DFT results

Compound; Space group; Case; Functional; Remark; Formation energy [eV/atom]; measured
GaAs; Cmcm; -; OFR2; doubtful: it includes the strain energy of another functional's geometry; -0.05; GaAs (F-43m): formation enthalpy = -71 kJ/mol (298 K)
Ti4B3C; Pm-3m; -; MS2; doubtful: it includes the strain energy of another functional's geometry; -0.42; -
La4SnAsTe2; P2/m; -; r2SCAN+rVV10; -; -1.66; -
TlNiAlF6; P312; -; DFT (PBEsol); -; -2.49; -
LaCN2F; Cmcm; -; DFT (PBEsol); -; -1.76; -
Na4CuP2; R-3m; -; DFT-LDA; doubtful: it includes the strain energy of another functional's geometry; -0.27; -
ordered PbHgSe0.5Te1.5; P-4m2; -; LAK; -; -0.16; -
NbAl2Co; I4/mmm; spins ferromagnetic; rMS-RPBEl; doubtful: it includes the strain energy of another functional's geometry; -0.12; -